First-principles data

At the r2SCAN+U level, W2O5 (P2/m) shows a ρ$_{calc}$ of 7.89 g/cm³ and a total density of states (TDOS) at E$_{F}$ of 0.134 per eV per atom.
At the DFT (r2SCAN) level, orthorhombic Y$_{2}$Si (Pmma, No. 51) shows a calculated E$_{gap}$ of 0.00 eV.